Simulation summary

AlI3 adsorbed on Al-terminated γ-TiAl(110) precovered with 3.7 CH3CH(CH3)O per nm², 1.37 nm² cell by rev-vdW-DF2 (remark: the surface itself rearranges; the layer rearranges into a higher form than its reference, and a lower one may exist; it may split as it lands; the search may have missed a lower arrangement of the layer) => minimum bond length from adsorbed-species aluminum to surface titanium 2.66 Å, minimum Al-Al bond length between adsorbate and surface 2.88 Å, minimum bond length from adsorbed-species iodine to surface aluminum 2.80 Å, largest Al-I bond length inside the adsorbate 2.80 Å
bare GaAs(111)A(2×2) slab, reaction As4(g) → As4* (adsorption of a growth species), 1.66 nm² surface cell by rev-vdW-DF2//r2SCAN+rVV10 (remark: not checked against measurements) => energy of adsorption (negative when energetically favourable) -0.59 eV
m-ZrO2, cadmium substituting for zirconium (CdZr), N↑ − N↓ equivalent to 1 μB at q = -1 and 0 μB at q = -2 by HISS (remark: one charge is never the lowest (negative U); such barriers missed their lab check, and real ones can be far lower) => ΔE_b for electron capture, q = -1 (classical, from potential energy curves along the configuration coordinate) 1.63 eV, nonradiative electron capture barrier in the Marcus approximation, charge state -1 before capture 1.90 eV
first transition state in the aqueous cleavage of the Sn-O bond of SnF3-OSi(OH)3 (a cluster model of a silicate of Sn) by H3PO4, 3 further explicit waters, etchant at 1 mol/L, a path on which the metal first binds the new group; at this point: Sn-O forms by B3LYP-D4/C-PCM => Sn–O distance to the leaving group 1.981 Å, modulus of the imaginary frequency ω_i 84 1/cm, Sn-O distance (forming bond) 2.707 Å, angle between the forming bond and the leaving-group bond 83 °
Ga_i in amorphous Zn2SiO4, charge: +3, configurational average over supercells by r2SCAN (remark: a learned potential made the glass) => Bader charge of Ga at the start of migration 1.99 e, initial-state total magnetic moment for migration 0.0 μB, d_min(Ga–X), X = any atom, migration initial state 1.81 Å, network deformation energy of the glass in the initial configuration of the diffusion hop 6.12 eV
zircon-type HfSiO4, silicon on the hafnium site neighboring silicon on the hafnium site (SiHf–SiHf), charge +1, spin 1/2, about C1 symmetry, nucleus: Si with 4 O at 1.60 to 1.71 Å, part of the defect, 7.07 Å from the atom with the most spin by HSE06 => site spin magnetisation (Voronoi-cell integration) 0.000 electrons
(100) surface of molybdenum, initially bare, with 5.1 sulfur atoms added per square nanometer, recoil ejection of Mo from the surface, one trajectory following a 7.681 eV push of Mo directly away from the surface along its normal, 9 Mo-Mo and 2 Mo-S bonds holding it, 1.06 Å beneath the uppermost atom, 0.79 nm² cell at 0 K by r2SCAN molecular dynamics => upward displacement of the Mo atom at 14.66 fs 0.56 Å, upward displacement of the Mo atom at 27.67 fs 1.00 Å, upward displacement of the Mo atom at 45.41 fs 1.54 Å, upward displacement of the Mo atom at 65.81 fs 2.07 Å, upward displacement of the Mo atom at 85.69 fs 2.51 Å, upward displacement of the Mo atom at 115.42 fs 3.05 Å
ordered In0.75Al0.25As (space group #215), silver substituting for aluminum (AgAl), atomically ordered alloy by r2SCAN+rVV10 with HSE06 band edges (remark: such peaks were too low in GaN) => E_em (radiative h⁺ capture, initial charge -2) 0.46 eV
[Cr(CH3N5)(OH)2(H2O)3]⁺(aq), octahedral, quartet, ligand bound by 1 ring N, protonated at ring N; ligand, in any protonation state: 5-aminotetrazolate by B3LYP-D4/C-PCM with no outer waters => internuclear distance between the most positively charged H and the O bonded to it 0.972 Å, zero-point energy (ZPE) 438.1 kJ/mol, number of atoms directly bonded to the chromium atom 6
H/Ge(001)-(2×1), H-covered everywhere but the reaction site, reaction Br* + H* → HBr(g) (recombinative desorption) at the two atoms of one dimer (Ge-Br and Sn-H), 2.56 nm² surface cell by HSE06-D3(BJ)//r2SCAN+rVV10 (remark: r2SCAN+rVV10 missed its lab check on barriers; no saddle was found) => forward activation energy 1.94 eV
dissociation of adsorbed AlH(CH3)2 into adsorbed Al(CH3)2 and H on the F-covered, Al-terminated Al3Ti(110) surface (15.0 F nm⁻²), surface cell area 1.4 nm² by RPBE//rev-vdW-DF2 (remark: the layer has a lower arrangement that the search missed; the saddle has no imaginary mode on a rigid slab; the surface itself rearranges; may include a further rebuilding of the surface; any barrier to entering the layer is left out) => transition-state energy referenced to the vapour-phase reactant 0.02 eV
ordered Mg0.25Zn0.75Se (space group #215), boron substituting for selenium (BSe), atomically ordered alloy by HSE06 (remark: the host's gap may be too narrow) => E(-/2-) - E_VBM 2.19 eV, E_CBM - E(-/2-) 0.45 eV
amorphous gallium-zinc oxide (2:1 Ga:Zn), nearest metal to an H on metal at interstitial H (charge -1) by LAK ΔSCF on r2SCAN geometries (remark: not checked against measurements; a learned potential made the glass; some sites include a lasting rearrangement of the glass; most sites probably have a lower form) => 1σ spread of the Ga 2p core-level binding-energy shift over 24 sites where that atom is Ga 0.35 eV, 1σ spread of the Zn 2p core-level binding-energy shift over 8 sites where that atom is Zn 0.38 eV
a Ge vacancy near the interface of SiO2 on Si0.5Ge0.5(001) strained to Si, 2.0 Å into the Si0.5Ge0.5 from interface 2, at a site bonded to 1 Ge + 3 Si by HSE06 (remark: one site in one model; the defect moves or rebonds away from this site) => total spin moment in charge state +2 0.00 μB, shortest interatomic distance across the vacant site, Si-Ge, for charge state q = +2 2.35 Å
(2×1)-reconstructed Ge(100) with SH/H-capped dimers (one of each per dimer), every SH on the same side of the row, etch step (*Ge)2(*GeH)Ge(SH) + HCl(g) → (*Ge)2GeCl(SH) + *GeH2 (HCl breaking the Ge-Ge dimer bond), one Ge atom whose starting neighbours are S at 2.26, Ge at 2.45, Ge at 2.46 and Ge at 2.50 Å, A = 1.28 nm² by r2SCAN+rVV10 (remark: not checked against measurements) => binding energy of the reactant on the surface before reaction (negative if bound) -0.32 eV, reaction energy relative to the separated reactants -0.41 eV
TaN (space group P-62m), Li migration by the interstitial mechanism by optB86b-vdW on r2SCAN geometries (remark: not checked against measurements) => diffusion barrier along [001] 1.00 eV, 3D migration barrier 2.17 eV
AlH(CH3)2Cl* + Cu* ⟶ Al(CH3)2Cl* + CuH* on the mixed Al-Cu termination of the η2 phase of CuAl, (001) with axes b < c < a by r2SCAN+rVV10//rev-vdW-DF2 (remark: the same calculation in rev-vdW-DF2 missed its lab check; the saddle is only one stage's, and another may be higher; DFT didn't follow the whole path) => activation energy E_a (reference: reactants adsorbed separately) 0.23 eV
gaseous Hf(SiH3)(NMe2)3, name: tris(dimethylamido)(silyl)hafnium by PBE0-D3(BJ)//ωB97X-D3(BJ) (remark: not checked against measurements; the ion is at best metastable) => vertical photodetachment energy of the anion 0.45 eV
polar orthorhombic (Pca21) Hf0.5Zr0.5O2 with Sn on 6.25% of the cation sites, (111) film at +2% biaxial strain, one quasi-random Hf15Zr15Sn2O64 cell, uniform polarization reversal through the tetragonal structure by LDA (remark: the same calculation in r2SCAN+rVV10 missed its lab check; real films switch at far lower fields) => E_c (intrinsic, max. path slope, forward) 10.6 MV/cm, ideal coercive field from the steepest point of the switching energy profile, backward 10.6 MV/cm
amorphous gallium-zinc oxide (5:1 Ga:Zn), O atom (bonded to 2 Ga and 1 Zn at 1.80 to 2.15 Å), non-defective cell, melt-quench realization 6 by HSE06 on r2SCAN geometries (remark: such values missed their lab check; a learned potential made the glass) => ¹⁷O NMR quadrupolar coupling parameter C_Q 5.84 MHz
threefold-coordinated As with a dangling bond, bonded to one As, one Ga and one In, near the interface of Al2O3 on the As-terminated In0.5Ga0.5As(001) surface, 1.3 Å into the In0.5Ga0.5As from interface 1, the upper As-terminated (001) face of In0.5Ga0.5As against Al2O3, total charge 0, reaction: among the atoms of As• + HCl, a step that breaks Al-O and Cl-H and forms As-H, Al-Cl, O-Al, O-Al, Al-O and Al-Cl by LC-ωPBE (remark: one path at one site in one model; may include a change elsewhere in the stack; not checked against measurements) => ΔE_rxn -2.39 eV
amorphous-phase GeO2, reaction Ge-O + NH3 → Ge-NH2 + H-O of one molecule with one Ge-O bond, product of attack on a representative 1.77 Å Ge–O bond, attacked Ge initially coordinated by 4 O, leaving O by 2 Ge at 113° to that bond by r2SCAN+rVV10 (remark: a learned potential made the glass; other bonds change too; the attacked bond doesn't fully break) => net Bader charge of the germanium atom under attack 2.48 e, Bader effective charge of the departing O atom -1.29 e, partial charge (Bader) on the molecule's N -1.36 e, net atomic charge of the transferred H from Bader analysis 0.67 e
wurtzite GaN (space group #186), boron substituting for gallium (BGa) by DD-RSH-CAM => E(+/0) - E_VBM 0.75 eV, E_CBM - E(+/0) 2.89 eV
the reaction HfH(cyclo[CCHCHCHCH])* → Hf(cyclo[CCHCHCHCH])* + H* on Hf/N-terminated HfN(100) by optB88-vdW//rev-vdW-DF2 (remark: the same calculation in rev-vdW-DF2 missed its lab check) => activation energy from the adsorbed reactant 1.30 eV